According to r2SCAN meta-GGA, AuAg$_3$S$_2$ (I4$_1$32) has a field gradient Vzz (Ag) of -5.03 ×10²¹ V/m², a field gradient's asymmetry (Ag) of 0.24, a field gradient Vzz (S) of 2.39 ×10²¹ V/m², a field gradient's asymmetry (S) of 0.00, a quadrupole coupling size (S) of 4.02 MHz and a highest NQR line (S) of 2.01 MHz.